The Al$_{Pt}$ defect in Pd$_2$Pt$_6$B (space group Fm-3m) (on 1 of 24 sublattice sites) was studied in HSE06, where its DOS within ~0.4 eV of E$_F$ equals 0.784 states/eV per atom.

AuCo$_2$S$_4$ (space group I4$_1$/amd) was studied in HSE06, where its DOS within ~0.4 eV of E$_F$ equals 0.289 states/eV per atom.

The Ba$_{La}$ defect in AuNi$_2$La$_2$ (space group Cmmm) (Ba doping level: 8.33%) was studied in r²SCAN+rVV10, where its DOS within ~0.4 eV of E$_F$ equals 0.726 states/eV per atom.

Within EV93, AuIrFe$_{16}$ (space group C2/m) is found to have a DOS within ~0.4 eV of E$_F$ of 0.763 states/eV per atom, a spin polarisation of the electronic states near the Fermi level of -14.06 % and a maximum local spin moment of 2.580 μ_B.

The neutral V$_{Ag}$ defect in AgCo$_2$Sc$_5$ (space group Fmmm) (cell size N$_{atoms}$ = 32) was studied in HSE12s, where its DOS within ~0.4 eV of E$_F$ equals 0.775 states/eV per atom.

The Bi$_{In}$ defect (site 2 of 2) in indium antimonide-IV (space group Cmcm) (on 1 of 12 sublattice sites) was studied in vdW-DF-cx, where its DOS within ~0.4 eV of E$_F$ equals 0.379 states/eV per atom.

Al$_5$GaLa$_2$ (space group Amm2) was studied in HSE12s, where its DOS within ~0.4 eV of E$_F$ equals 0.287 states/eV per atom.

InGaNSb (space group Pmn21) was studied in r2SCAN, where its DOS within ~0.4 eV of E$_F$ equals 0.151 states/eV per atom.

A neutral La interstitial in La2Pd6BSn (space group C2/m) (30-atom cell) was studied in r2SCAN, where its DOS within ~0.4 eV of E$_F$ equals 0.406 states/eV per atom.

Within r2SCAN, Hf substituting for Mn in D019 Mn3Ga (space group P63/mmc) (1 in 18) (remark: not the ground state) is found to have a DOS within ~0.4 eV of E$_F$ of 0.793 states/eV per atom, a spin polarisation of the electronic states near the Fermi level of -45.48 %, a total spin moment m$_s$ of the cell of 55.99 μ_B and a maximum local spin moment of 3.613 μ_B.

Within OFR2, MoTi$_2$ZrN$_2$ (space group P2/m) is found to have a DOS within ~0.4 eV of E$_F$ of 0.499 states/eV per atom.

Within PBEsol, Sn substituting for As in UCu2As2 (space group P-3m1) (1 in 18) is found to have a DOS within ~0.4 eV of E$_F$ of 1.065 states/eV per atom, a spin polarisation of the electronic states near the Fermi level of 84.08 %, a total spin moment m$_s$ of the cell of 17.02 μ_B and a maximum local spin moment of 1.790 μ_B.